{"compound": "perovskite BaZrO3 with 1 Mg for Ba in 8 formula units", "system": "stress-free, space group Amm2, pseudocubic axes a ≤ b ≤ c, single domain at 0 K and fixed strain", "method": "r²SCAN+rVV10 with PBEsol's Born charges and ε∞", "remark": "not checked against measurements; the cell is polar, so this may be a frozen ferroelectric's response", "dielectric constant along a between fields of ±1 MV/cm": 33.8, "a-axis polarisation induced by a field of 1 MV/cm [μC cm⁻²]": 2.90, "a-axis stored energy density U at 1 MV/cm [J/cm³]": 1.44}
{"compound": "(Dy + F)-doped rutile TiO2 (16-f.u. cell, 1 Ti replaced with Dy, 1 O replaced with F)", "system": "lowest arrangement found, stress-free, space group Cm, the ideal rutile cell's axes a ≤ b, single domain at 0 K and fixed strain", "method": "DFT (PBEsol)", "remark": "the same calculation in r2SCAN+rVV10 missed its lab check; the rutile cell can't hold a distortion that may lower it; the cell is polar, so this may be a frozen ferroelectric's response; undoped rutile TiO2 comes out much too soft", "dielectric constant along c between fields of ±1 MV/cm": 258, "change in c-axis polarization from 0 to 1 MV/cm [μC cm⁻²]": 22.78, "energy storage density at 1 MV/cm along c [J/cm³]": 10.78}
{"compound": "BaTiO3 (perovskite, 8 f.u.) with 1 Zn-for-Ti and 2 Ta-for-Ti substitutions", "system": "lowest arrangement found, stress-free, space group Cm, pseudocubic axes a ≤ b ≤ c, single domain at 0 K and fixed strain", "method": "DFT-LDA", "remark": "the same calculation in r2SCAN+rVV10 missed its lab check; the cell is polar, so this may be a frozen ferroelectric's response", "dielectric constant along c between fields of ±1 MV/cm": 63.9, "induced polarization at 1 MV/cm in the stiffer direction along the c axis [μC cm⁻²]": 5.24, "U_stored (1 MV/cm, E ∥ c, stiffer polarity) [J/cm³]": 2.53, "field-induced polarization at 1 MV/cm along c (softer field polarity) [μC cm⁻²]": 5.90, "dielectric energy storage density at 1 MV/cm along the more polarizable of the +c and −c directions [J/cm³]": 2.95}
{"compound": "(La, Sb) co-doped rutile TiO2 with 1 La and 1 Sb on Ti sites in 16 formula units", "system": "lowest arrangement found, stress-free, space group P1, the ideal rutile cell's axes a ≤ b, single domain at 0 K and fixed strain", "method": "r²SCAN+rVV10 with PBEsol's Born charges and ε∞", "remark": "this method missed its lab check; the rutile cell is partly reconstructed; the rutile cell can't hold a distortion that may lower it; seems to include a switch that may be irreversible; the cell is polar, so this may be a frozen ferroelectric's response; undoped rutile TiO2 comes out much too soft", "dielectric constant along c between fields of ±1 MV/cm": 225, "induced polarization at 1 MV/cm in the stiffer direction along the c axis [μC cm⁻²]": 10.29, "U_stored (1 MV/cm, E ∥ c, stiffer polarity) [J/cm³]": 4.90, "field-induced polarization at 1 MV/cm along c (softer field polarity) [μC cm⁻²]": 29.36, "dielectric energy storage density at 1 MV/cm along the more polarizable of the +c and −c directions [J/cm³]": 4.96}
{"compound": "anatase TiO2 supercell of 16 formula units with 1 Lu substituting for Ti and 1 F for O", "system": "lowest arrangement found, stress-free, space group Pmm2, the ideal anatase cell's axes a ≤ b, single domain at 0 K and fixed strain", "method": "DFT-LDA", "remark": "the same calculation in r2SCAN+rVV10 missed its lab check; functionals disagree on whether it's polar; the cell is polar, so this may be a frozen ferroelectric's response", "effective k value along b over ±1 MV/cm": 69.4, "induced dielectric polarization P_ind (E ∥ b, 1 MV/cm) [μC cm⁻²]": 6.05, "energy stored per unit volume in a 1 MV/cm field parallel to b [J/cm³]": 2.76}
{"compound": "perovskite (BaTiO3)_8 containing 6 substitutional Pb at Ba positions", "system": "one quasi-random cell, stress-free, space group P4mm, pseudocubic axes a ≤ b ≤ c, single domain at 0 K and fixed strain", "method": "r²SCAN+rVV10 with PBEsol's Born charges and ε∞", "remark": "this method missed its lab check; the cell is polar, so this may be a frozen ferroelectric's response", "effective k value along b over ±1 MV/cm": 129, "induced dielectric polarization P_ind (E ∥ b, 1 MV/cm) [μC cm⁻²]": 11.34, "energy stored per unit volume in a 1 MV/cm field parallel to b [J/cm³]": 5.51}
{"compound": "rutile TiO2 supercell (16 formula units) containing 1 interstitial H plus 1 Lu substituting for Ti", "system": "lowest arrangement found, stress-free, space group P1, the ideal rutile cell's axes a ≤ b, single domain at 0 K and fixed strain", "method": "DFT (PBEsol)", "remark": "the same calculation in r2SCAN+rVV10 missed its lab check; the rutile cell can't hold a distortion that may lower it; seems to include a switch that may be irreversible; the cell is polar, so this may be a frozen ferroelectric's response; undoped rutile TiO2 comes out much too soft", "dielectric constant along c between fields of ±1 MV/cm": 327, "induced polarization at 1 MV/cm in the stiffer direction along the c axis [μC cm⁻²]": 18.24, "U_stored (1 MV/cm, E ∥ c, stiffer polarity) [J/cm³]": 7.74, "field-induced polarization at 1 MV/cm along c (softer field polarity) [μC cm⁻²]": 39.56, "dielectric energy storage density at 1 MV/cm along the more polarizable of the +c and −c directions [J/cm³]": 14.19}
{"compound": "anatase TiO2 with 4 V for Ti and 1 Ti vacancy in 12 formula units", "system": "lowest arrangement found, stress-free, space group P1, the ideal anatase cell's axes a ≤ b, single domain at 0 K and fixed strain", "method": "DFT-LDA", "remark": "the same calculation in r2SCAN+rVV10 missed its lab check; the cell is polar, so this may be a frozen ferroelectric's response", "dielectric constant along a between fields of ±1 MV/cm": 57.1, "change in a-axis polarization from 0 to 1 MV/cm for the field polarity with the smaller response [μC cm⁻²]": 4.92, "capacitive energy density at an a-axis electric field of 1 MV/cm with the stiffer polarity [J/cm³]": 2.40, "a-axis polarisation induced by a field of 1 MV/cm in the more polarisable sense [μC cm⁻²]": 5.02, "capacitive energy density at an a-axis electric field of 1 MV/cm with the softer polarity [J/cm³]": 2.46}
{"compound": "BaZrO3 (perovskite, 8 f.u.) with 1 Sc-for-Zr and 1 Nb-for-Zr substitutions", "system": "lowest arrangement found, stress-free, space group C2/m, pseudocubic axes a ≤ b ≤ c, single domain at 0 K and fixed strain", "method": "r²SCAN+rVV10 with PBEsol's Born charges and ε∞", "remark": "not checked against measurements; its symmetry isn't settled", "effective k value along b over ±1 MV/cm": 64.7, "induced dielectric polarization P_ind (E ∥ b, 1 MV/cm) [μC cm⁻²]": 5.64, "energy stored per unit volume in a 1 MV/cm field parallel to b [J/cm³]": 2.74}
{"compound": "Ruddlesden-Popper-type Sr5Ti4O13 with tin substituting for 2 of the titanium atoms in 2 formula units", "system": "lowest arrangement found, stress-free, space group Aea2, the ideal Ruddlesden-Popper cell's axes a ≤ b, single domain at 0 K and fixed strain", "method": "r²SCAN+rVV10 with PBEsol's Born charges and ε∞", "remark": "this method missed its lab check; functionals disagree on whether it's polar; its symmetry isn't settled", "effective k value along b over ±1 MV/cm": 133, "induced dielectric polarization P_ind (E ∥ b, 1 MV/cm) [μC cm⁻²]": 11.73, "energy stored per unit volume in a 1 MV/cm field parallel to b [J/cm³]": 4.05}
{"compound": "perovskite BaTiO3 supercell of 8 formula units with 2 Ti replaced by Er and 1 O removed", "system": "lowest arrangement found, stress-free, space group P1, pseudocubic axes a ≤ b ≤ c, single domain at 0 K and fixed strain", "method": "DFT (PBEsol)", "remark": "the same calculation in r2SCAN+rVV10 missed its lab check", "dielectric constant along c between fields of ±1 MV/cm": 29.7, "induced polarization at 1 MV/cm in the stiffer direction along the c axis [μC cm⁻²]": 2.47, "U_stored (1 MV/cm, E ∥ c, stiffer polarity) [J/cm³]": 1.22, "field-induced polarization at 1 MV/cm along c (softer field polarity) [μC cm⁻²]": 2.61, "dielectric energy storage density at 1 MV/cm along the more polarizable of the +c and −c directions [J/cm³]": 1.31}
{"compound": "perovskite (SrZrO3)_8 containing 6 substitutional Hf at Zr positions", "system": "one quasi-random cell, stress-free, space group P21/m, pseudocubic axes a ≤ b ≤ c, single domain at 0 K and fixed strain", "method": "r²SCAN+rVV10 with PBEsol's Born charges and ε∞", "remark": "not checked against measurements", "dielectric constant along a between fields of ±1 MV/cm": 29.8, "a-axis polarisation induced by a field of 1 MV/cm [μC cm⁻²]": 2.55, "a-axis stored energy density U at 1 MV/cm [J/cm³]": 1.27}
{"compound": "rutile TiO2 with 1 Ga for Ti and 1 P for Ti in 16 formula units", "system": "lowest arrangement found, stress-free, space group P1, the ideal rutile cell's axes a ≤ b, single domain at 0 K and fixed strain", "method": "DFT-LDA", "remark": "the same calculation in r2SCAN+rVV10 missed its lab check; the rutile cell can't hold a distortion that may lower it; the cell is polar, so this may be a frozen ferroelectric's response; undoped rutile TiO2 comes out much too soft", "dielectric constant along c between fields of ±1 MV/cm": 135, "induced polarization at 1 MV/cm in the stiffer direction along the c axis [μC cm⁻²]": 11.72, "U_stored (1 MV/cm, E ∥ c, stiffer polarity) [J/cm³]": 5.42, "field-induced polarization at 1 MV/cm along c (softer field polarity) [μC cm⁻²]": 12.02, "dielectric energy storage density at 1 MV/cm along the more polarizable of the +c and −c directions [J/cm³]": 5.66}
{"compound": "SrZrO3 (perovskite, 8 f.u.) with 1 Ga-for-Zr and 1 Ta-for-Zr substitutions", "system": "lowest arrangement found, stress-free, space group P-1, pseudocubic axes a ≤ b ≤ c, single domain at 0 K and fixed strain", "method": "r²SCAN+rVV10 with PBEsol's Born charges and ε∞", "remark": "not checked against measurements", "dielectric constant along c between fields of ±1 MV/cm": 42.7, "change in c-axis polarization from 0 to 1 MV/cm [μC cm⁻²]": 3.69, "energy storage density at 1 MV/cm along c [J/cm³]": 1.76}
{"compound": "perovskite SrZrO3 with 1 Y for Zr and 1 interstitial H in 8 formula units", "system": "lowest arrangement found, stress-free, space group P1, pseudocubic axes a ≤ b ≤ c, single domain at 0 K and fixed strain", "method": "r²SCAN+rVV10 with PBEsol's Born charges and ε∞", "remark": "not checked against measurements; the cell is polar, so this may be a frozen ferroelectric's response", "dielectric constant along c between fields of ±1 MV/cm": 35.5, "induced polarization at 1 MV/cm in the stiffer direction along the c axis [μC cm⁻²]": 3.01, "U_stored (1 MV/cm, E ∥ c, stiffer polarity) [J/cm³]": 1.50, "field-induced polarization at 1 MV/cm along c (softer field polarity) [μC cm⁻²]": 3.09, "dielectric energy storage density at 1 MV/cm along the more polarizable of the +c and −c directions [J/cm³]": 1.55}
{"compound": "anatase TiO2 with 1 Al for Ti and 1 V for Ti in 16 formula units", "system": "lowest arrangement found, stress-free, space group Pm, the ideal anatase cell's axes a ≤ b, single domain at 0 K and fixed strain", "method": "DFT-LDA", "remark": "the same calculation in r2SCAN+rVV10 missed its lab check; the cell is polar, so this may be a frozen ferroelectric's response", "dielectric constant along a between fields of ±1 MV/cm": 52.2, "a-axis polarisation induced by a field of 1 MV/cm [μC cm⁻²]": 4.53, "a-axis stored energy density U at 1 MV/cm [J/cm³]": 2.25}
{"compound": "rs-CaO (16-f.u. supercell, 2 Ca replaced with Sr)", "system": "one quasi-random cell, stress-free, space group Fmmm, pseudocubic axes a ≤ b ≤ c, single domain at 0 K and fixed strain", "method": "r²SCAN+rVV10 with PBEsol's Born charges and ε∞", "remark": "not checked against measurements", "dielectric constant along c between fields of ±1 MV/cm": 15.4, "change in c-axis polarization from 0 to 1 MV/cm [μC cm⁻²]": 1.27, "energy storage density at 1 MV/cm along c [J/cm³]": 0.64}